[ωB97M-V/SMD//B3LYP-D4 with no outer waters] aqueous [Al(C2H4NO2)(H2O)4]²⁺, octahedral, singlet, ligand bound by 1 O on N and 1 carbonyl O, protonated at amide N; ligand, in any protonation state: acetohydroxamate: Wiberg bond order from Al to the ligand's O on N = 0.48, Wiberg bond order from Al to the ligand's carbonyl O = 0.41, lowest Wiberg bond order from Al to water = 0.35, highest Wiberg bond order from Al to water = 0.36